DFT results

| formula | symmetry | case | method | remark | result |
|---|---|---|---|---|---|
| CsY(SeO3)2 | Pa-3 | - | r2SCAN meta-GGA | - | vibrational frequency with the highest IR intensity 698 cm^-1; IR intensity of the most intense mode 4342 km/mol; total infrared intensity 6671 km/mol; maximum polar-mode LO frequency ω_LO 854 cm^-1 |
| calcite-type nitrate of soda | - | p-type carriers | HSE06 + spin-orbit coupling | The holes are so heavy that they may hop rather than move in bands, which the calculation assumes | maximum power factor per unit relaxation time (PF/τ) at room temperature 27 ×10¹⁰ W/(m K² s); maximum power factor per unit relaxation time (PF/τ) at 600 K 29 ×10¹⁰ W/(m K² s); maximum power factor per unit relaxation time (PF/τ) at 900 K 26 ×10¹⁰ W/(m K² s) |
| strontium niobium oxynitride | Ima2, No. 46 | p-type carriers | r2SCAN + spin-orbit coupling | - | maximum power factor per unit relaxation time (PF/τ) at room temperature 24 ×10¹⁰ W/(m K² s); maximum power factor per unit relaxation time (PF/τ) at 600 K 46 ×10¹⁰ W/(m K² s); maximum power factor per unit relaxation time (PF/τ) at 900 K 60 ×10¹⁰ W/(m K² s) |
| Ba4Mn3TiO12 | R-3m, No. 166 | - | r2SCAN+U | - | u_rms,∥c(O, 298 K) 0.077 Å; rms displacement of O perpendicular to c at 298 K 0.077 Å |